First-principles data

Crystal & Space group & System & Functional & Remark & E$_{surf}$ [J m⁻²] & measured \\
\hline
D023 ZrAl3 & I4/mmm & (100) surface, 8.0 Å film & r2SCAN & doubtful: it includes the strain energy of another functional's geometry & 1.82 & - \\
MgTaN$_{2}$ & P4/mmm & (110) slab, 10.9 Å thick & r2SCAN & - & 1.31 & - \\
GaAl$_{2}$N$_{2}$As & I$\bar{4}$m2 & (100) slab, 10.1 Å thick & PET-OMat-S (machine-learned potential) & - & 0.71 & - \\
Ti$_{2}$NbN$_{3}$ & I4/mmm & (001) slab, 6.4 Å thick & PBE & doubtful: it includes the strain energy of another functional's geometry & 1.23 & - \\
ceria (CeO$_{2}$) & - & (111) slab, 9.3 Å thick & PBEsol & - & 0.80 & CeO2 (Fm-3m): mean surface energy 0.86 J/m² (surface enthalpy, hydrated surface, averaged over facets, calorimetry on nanoparticles) \\
Mg$_{5}$Se$_{2}$Te$_{3}$ & C2/m & (100) slab, 18.3 Å thick & PBE & - & 0.31 & - \\
Si$_{3}$CGe$_{2}$ & Imm2 & (100) slab, 9.0 Å thick & PBEsol & - & 1.09 & - \\
InAs & Pa$\bar{3}$ & (001) slab, 3.8 Å thick & PBE & - & 0.23 & InAs (F-43m): surface energy 0.43 J/m² (single crystal, (110) face, indentation) \\
Mg2SnSiN4 & I-4 & (100) surface, 7.1 Å film & optB88-vdW & doubtful: it includes the strain energy of another functional's geometry & 3.01 & - \\
Li$_{4}$RhH$_{4}$ & I4/m & (001) slab, 6.1 Å thick & PBEsol & - & 0.72 & - \\
InCu$_{3}$O$_{2}$ & R$\bar{3}$m & (0001) slab, 6.5 Å thick & WC & doubtful: it includes the strain energy of another functional's geometry & 0.22 & - \\
ScCu2AlO4 & P-3m1 & (11-20) surface, 4.5 Å film & LDA & - & 1.40 & - \\